Computed values

When N2H4(ads) on Ru(0001) precovered with cyclopentadienyl (Cp) groups at 1.9 per nm² (surface cell area 1.59 nm²) is calculated with rev-vdW-DF2, the minimum adsorbate–surface N–Ru distance is 2.19 Å, the nitrogen–hydrogen bond length in the adsorbate is 1.03 Å and the N-N bond length of the adsorbed species is 1.47 Å.